compound	space group	system	method	remark	result
(In, Nb) co-doped SrHfO₃ perovskite (1 In and 1 Nb on Hf sites per 8 f.u.)	-	most favorable arrangement found, cell and ions relaxed, space group P1̄, referred to pseudo-cubic axes a ≤ b ≤ c	LDA	the same calculation in r2SCAN+rVV10 missed its lab check	ω_soft (E ∥ a) 132 cm⁻¹; ω_soft (E ∥ b) 193 cm⁻¹; soft-mode frequency ωs in the c direction 209 cm⁻¹; relative contribution of the soft mode to the lattice dielectric constant along a 0.16; soft-mode fraction of the ionic dielectric constant along b 0.17; Δε_soft/ε_ion along c 0.16
cation-anion co-doped m-HfO₂ (P21/c), La on 6.25% of cation sites, H on 3.12% of anion sites	-	stress-free, Hf₃₀La₂O₆₂H₂ SQS supercell, one configuration	LDA	not checked against measurements	energy difference from the polar Pca2_1 phase, E − E(Pca2_1) -18.8 meV per formula unit
perovskite CaTiO₃/CaHfO₃ (001) superlattice	-	1 + 1 cation layers per period, relaxed at zero stress, P21	r2SCAN+rVV10	not checked against measurements	maximum atomic displacement of O relative to its ideal position 0.67 Å
inward diffusion of N at the Mo(111) surface	-	the most weakly bound atom of an adsorbed layer of 9.7 N atoms/nm² (5 per cell), with the others left on the surface, from its most stable site on the surface to that up to 2.15 Å deep	RPBE + harmonic transition-state theory on rescaled rev-vdW-DF2 geometries and vibrations	not checked against measurements; the layer reconstructs the surface, and other reconstructions may be lower; a whole plane shifted sideways, so it may depend on the slab's size; rough, as the saddle is mainly a motion of other atoms; the saddle leads to a state with another adatom moved	log10 of the rate coefficient in 1/s at 200 °C -10.6; log10 of the rate coefficient in 1/s at 300 °C -6.5; log10 of the rate coefficient in 1/s at 400 °C -3.6
IrO2	P42/mnm	S migration by the interstitial mechanism, at rest S takes a site of O and pushes that atom out	r2SCAN+rVV10 on rescaled r2SCAN geometries	not checked against measurements	diffusion barrier along [001] without ZPE correction 1.37 eV; Em along [001] (incl. r2SCAN ZPE) 1.31 eV
bare Ir(111) surface	-	ordered monolayer of the thiol C2H6S (R-SH → RS* + ½ H2, R = ethyl), 3.93 molecules/nm², 1 per cell	r2SCAN+rVV10 on rev-vdW-DF2 geometries	not checked against measurements	work function of the bare surface 5.62 eV
ordered Mg₀.₂₅Zn₀.₇₅Se	#215	iridium at the zinc position (IrZn), ordered phase of the alloy, optimal growth conditions for incorporation, chemical potentials of 0 eV (Ir) and -1.08 eV (Zn) relative to their elemental references	r2SCAN with HSE06 band edges	not checked against measurements	E_form (EF at midgap) 2.54 eV
Ni on Al sites at the coincidence-matched interface of bilayer graphene with Al₃Sc(111)	-	area per solute 0.87 nm², commensurate at 3:16 surface cells, twist angle of 30°, in-plane strains of 1.8% and 1.8% in the graphene	RPBE+D4	not checked against measurements; an idealized interface, with no sites tried inside the graphene	E_seg at the most stable segregation site, relative to a substitutional site in bulk Al₃Sc (negative if bound) 0.54 eV
gas-phase conversion of RuF₅ to RuF₄I via protonolysis by HI with release of HF	-	-	ωB97X-D3(BJ)	-	reaction entropy ΔSr (298 K, 1 bar) -3.9 J/(mol K); ΔZPVE from reactants to products 5.7 kJ mol⁻¹
hydroxylated wurtzite ZnO(0001) surface with 5.6 OH per nm² in bridge sites	-	Cl atom (bonded to 2 Zn of the surface; accepting an H bond from O) of reacted HCl (split into Cl (on Zn) and H (on O)), at a coverage of 0.92/nm²	PBEsol ΔSCF on r2SCAN+rVV10 geometries	not checked against measurements; the slab has an unscreened polarization field; other products may be lower	Cl 2p3/2 binding energy shift relative to Cl bonded to H in gas-phase HCl -5.47 eV
indium gallium oxide (amorphous, 1 In per 2 Ga)	-	In atom (bonded to 5 O at 2.11 to 2.31 Å), no defects, quench #6	r2SCAN	such values missed their lab check, which had only other elements; a learned potential made the glass	¹¹⁵In NQCC (C_Q) 336 MHz; electric field gradient asymmetry parameter 0.73
beta-Si₃N₄	-	magnesium–boron defect pair (MgSi–BSi), charge -2, spin 1/2, about Cs symmetry, nucleus: Mg with 4 N at 1.93 to 2.00 Å, part of the defect, 2.0 Å from the atom with the most spin	r2SCAN on HSE06 geometries	the isotropic part lacks core polarization	A_iso(²⁵Mg) 3.53 MHz; ²⁵Mg axial hyperfine parameter b (A∥ = a + 2b) -0.11 MHz
oxidative addition PtCl₂(CO)₂(g) + HF(g) → PtHCl₂F(CO)₂(g)	-	-	CCSD(T)//ωB97X-D3(BJ)	the same calculation in ωB97M-V missed its lab check on transition metals' reaction enthalpies	ΔHr(T = 298 K) 175.6 kJ mol⁻¹
wurtzite AlN	P63mc	Re on Al's site, net spin 4 μB at charge 0 and 5 μB at charge -1, in a metastable form at charge 0	DD-r2SCAN	such barriers missed their lab check, and real ones can be far lower	classical electron capture barrier at charge 0 from the configuration coordinate diagram 0.48 eV; Marcus-theory energy barrier to electron capture, initial charge 0 0.41 eV
clean Rh(111) surface	-	Co atom (bonded to H, 4 C and Co, and to Rh of the surface) of intact adsorbed dicobalt hexacarbonyl tert-butylacetylene, at a coverage of 1.01/nm²	RPBE ΔSCF on r2SCAN+rVV10 geometries	not checked against measurements; partly dissociated, with a bond stretched by over 18%; at best metastable, as a reacted form is lower; less sure for a transition metal in a compound	core-level Co 2p3/2 binding-energy shift (relative to Co bonded to 5 C and Co in gaseous CCTBA, after adding the adsorbate-free surface's work function) -2.92 eV
amorphous 2:1:2 indium-gallium-zinc oxide	-	O atom (bonded to 3 In and 1 Zn at 2.06 to 2.23 Å), no defects, quench #5	HSE06 on r2SCAN geometries	such values missed their lab check; a learned potential made the glass	nuclear quadrupole coupling constant C_Q of ¹⁷O -4.00 MHz
gas-phase ligand exchange Ir(acac)(cod) + SiH(CH3)3 → IrH(cod) + Si(CH3)3(OC(CH3)(CHC(CH3)(O)))	-	acac: acetylacetonate, cod: 1,5-cyclooctadiene	transition-state theory with Eckart tunneling on r2SCAN-D4//ωB97X-D3(BJ)	not checked against measurements; one step's saddle wasn't found in DFT	log10 k at 100 °C (high-pressure limit, k in cm³ molecule⁻¹ s⁻¹) -30.2; log10 k at 200 °C (high-pressure limit, k in cm³ molecule⁻¹ s⁻¹) -27.2; log10 k at 300 °C (high-pressure limit, k in cm³ molecule⁻¹ s⁻¹) -25.3; log10 k at 400 °C (high-pressure limit, k in cm³ molecule⁻¹ s⁻¹) -23.8
otherwise H-covered Ge(001)-2×1	-	reaction SiH3* + H* → SiH2* + H2(g) (elimination from an adsorbed fragment; the group's H leaves with the other site's H) at neighbouring atoms of two dimers in one row (Ge-SiH3 and Ge-H), 2.56 nm² cell	transition-state theory on r2SCAN+rVV10	not checked against measurements	log10 of the rate coefficient for crossing the barrier, in s⁻¹, at 300 °C -5.6; log10 of the rate coefficient for crossing the barrier, in s⁻¹, at 400 °C -2.5; log10 of the rate coefficient for crossing the barrier, in s⁻¹, at 500 °C -0.2
gaseous Se(tBu)2	-	name: bis(tert-butyl)selenium	binary-encounter-Bethe (BEB) theory on G0W0 levels//ωB97X-D3(BJ)	not checked against measurements	electron ionization (EI) cross-section peak energy 68 eV
aqueous conversion of [Mn(C2H7O7P2)(H2O)4]⁺ (octahedral, sextet, ligand bound by 2 phosphoryl O, protonated at alcohol O and phosphoryl O ×3) to [Mn(C2H7O7P2)(H2O)5]⁺ (octahedral, sextet, ligand bound by 1 phosphoryl O, protonated at alcohol O and phosphoryl O ×3)	-	balanced by liquid water; ligand, in any protonation state: 1-hydroxyethane-1,1-diphosphonate	ωB97M-V/SMD//B3LYP-D4 with 12 explicit outer waters and a learned potential's vibrations	not checked against measurements; unsure by about 10 kJ/mol; a species often fell apart among outer waters	standard Gibbs energy change at 25 °C 2.0 kJ mol⁻¹
amorphous 3:2:1 indium-gallium-zinc oxide	-	O atom (neighbours Ga at 1.86 Å (which has 4 O), Ga at 1.94 Å (5 O), Zn at 2.05 Å (5 O), In at 2.36 Å (6 O); 2.26 Å from the defect) at an O vacancy (charge +2; the missing O was bonded to 1 In, 2 Ga and 1 Zn; nearest metals In at 2.3 Å, Ga at 2.3 Å, Ga at 2.4 Å, Zn at 2.9 Å and Ga at 3.0 Å), broadening = 1 eV, energy calibrated to expt. ZnO peak	r2SCAN with a full core hole	not checked against measurements; a learned potential made the glass	absolute height of the 1st of 3 peaks in the oxygen K-edge absorption spectrum 1.16 Mb; O K-edge XAS peak cross-section (peak 2 of 3) 0.80 Mb; O K-edge XAS peak height (absolute cross section, 3rd of 3 peaks) 0.81 Mb
reaction ZrHCp2Cl* + H* → ZrCp2Cl* + H2* on Al-terminated D023-ZrAl3(110)	-	-	harmonic transition-state theory on RPBE//rev-vdW-DF2	-	log10 of the forward rate constant in s⁻¹ at 200 °C, per site at unit coverages 0.9; log10 of the forward rate constant in s⁻¹ at 300 °C, per site at unit coverages 3.1; log10 of the forward rate constant in s⁻¹ at 400 °C, per site at unit coverages 4.6; log10 of the reverse rate constant in s⁻¹ at 300 °C, per site at unit coverages 4.5
indium zinc oxide (amorphous, 5 In per 1 Zn)	-	In atom (bonded to 5 O; 3.22 Å from the defect) at an O vacancy holding one H (charge +1; as H on metal; the missing O was bonded to 2 In and 1 Zn; nearest metals Zn at 1.9 Å, In at 2.2 Å, In at 2.6 Å, Zn at 2.7 Å and In at 3.3 Å)	r2SCAN	not checked against measurements; a learned potential made the glass; includes a lasting rearrangement of the glass; without the cell's charged background, about 0.2 eV higher per unit of positive charge; with the core hole its sign may differ	initial-state indium 1s core-electron binding energy minus its mean value in the film without defects 0.15 eV; initial-state ΔBE(In 1s) vs. the same atom without the defect -0.21 eV
Ni	#225	unsupported (111) film with a thickness of 2.2 nm, made, 11-atomic-layer-thick film	PBEsol	not checked against measurements	energy ΔE above the bulk crystalline phase (T = 0 K) 0.135 eV atom⁻¹; surface excess energy based on nominal area at 0 K 2.30 J/m^2
all-amorphous HfO₂-on-InGaZn₄O₇ stack	-	Zn atom (bonded to 3 O at 1.95 to 2.00 Å; 2.2 Å from the defect's centre; 1.5 Å into the amorphous InGaZn4O7 from the interface) at an O vacancy with added 2 H (charge +4; 0.5 Å into the amorphous InGaZn4O7 from the interface) in a stack	PBEsol ΔSCF on HSE06 geometries	atoms' shifts narrowly missed their lab check; one small model of the interface; includes a wider rearrangement of the stack; an unsure alignment; atoms move off their sites; the passivant doesn't stay bonded at the defect; the defect has rebonded away from its first site	Zn 2p chemical shift from the average binding energy in the bulk-like region of the amorphous InGaZn₄O₇ in the absence of the defect 0.67 eV; initial-state Zn 2p CLS vs. the mean line of the defect-free a-InGaZn₄O₇ interior 0.60 eV; Zn 2p binding energy shift arising from final-state effects, relative to the average line inside the amorphous InGaZn₄O₇ in the absence of the defect 0.07 eV
amorphous 4:1:1 indium-gallium-zinc oxide	-	In atom (with a share of the trapped electrons; neighbours O at 2.08, 2.09, 2.15 and 2.22 Å; nearest metal In at 3.08 Å; 2.03 Å from the defect) at an O vacancy (charge 0; the missing O was bonded to 4 In; nearest metals In at 1.8 Å, In at 2.0 Å, In at 2.4 Å, In at 2.7 Å and In at 3.6 Å)	HSE06 ΔSCF on r2SCAN geometries	not checked against measurements; a learned potential made the glass; it may ionize in a larger cell	ΔBE(In 3d) relative to the In mean in the defect-free film -0.32 eV
Mo₃Al	#223	platinum at the aluminum position (PtAl)	r2SCAN	-	Bader charge on Pt -1.42 e; atomic magnetic moment of platinum 0 Bohr magnetons; V_rel 2.1 Å3; closest Pt-Mo contact 2.78 Å
monoclinic Ga₂O₃	-	germanium–iron defect pair (GeGa–FeGa), net charge +1, electron spin 5/2, host Ga sites with 4 bonds to O averaging 1.84 Å and 6 averaging 2.00 Å, symmetry close to C1	HSE06	-	integrated spin density summed over all Fe sites 4.31 electrons; integrated spin density summed over all Ga sites 0.03 electrons; integrated spin density summed over all Ge sites 0.00 electrons; integrated spin density summed over all O sites 0.66 electrons
InGaZnO₄	#10	osmium at the gallium position (OsGa), Ga and Zn ordered in rows, charge 0, spin 3/2, about Cs symmetry, nucleus: Ga with 5 O at 1.84 to 2.24 Å, 3.44 Å from the atom with the most spin, mean of 2 alike	HSE06	-	e²qQ/h for ⁶⁹Ga 16.6 MHz; asymmetry parameter η 0.44; Voronoi spin population of the atom 0.014 electrons; atomic s spin population ρs (PAW sphere) 0.008 electrons; p contribution to the site's PAW-sphere spin magnetisation 0.009 electrons; Nd↑ − Nd↓ in the atom's PAW sphere 0.003 electrons
zinc-blende BP	#216	molybdenum at the boron position (MoB), uncharged, spin moment 1 μB per defect, 1e20 defects per cm³, 300 K, single-mode relaxation time approximation	HSE06 (partly with r2SCAN force constants) + T-matrix and Boltzmann transport	the same calculation in r2SCAN missed its lab check; leaves out scattering by the defect's spin or reorientation; rough, as its electronic state depends on the k-points; the force constants are rough	ν at 50% cumulative κL 5.2 THz; mean free path below which phonons carry 50% of the heat 110 nm
silicon-rich hydrogenated amorphous silicon nitride (SiN:H) with 13% H (modelled as Si52N56H16)	-	reaction Si-Si + NH3 → Si-NH2 + H-Si of one molecule with one Si-Si bond, at one 2.6 Å bond picked for a low transition state, with the attacked Si bonded to 2 N and 2 Si, and the leaving Si to 1 N and 3 Si at angles of 109°, 112° and 126° to the bond	PBE0-D3(BJ) on r2SCAN+rVV10 geometries	not checked against measurements; the glass is a bond-switching model	ΔE(free molecule + empty glass → pre-reaction complex) -0.66 eV
zinc-blende InP	#216	phosphorus self-interstitial (Pᵢ), net magnetization 0 μB (q = +1), 1 μB (q = 0)	HISS	a lower electronic state was found; one vibration describes it poorly; such values missed their lab check	SHR in charge state +1, from the geometry of charge state 0 57; effective phonon energy at charge +1, +1/0 configuration coordinate 15 meV; effective phonon energy at charge 0, +1/0 configuration coordinate 13 meV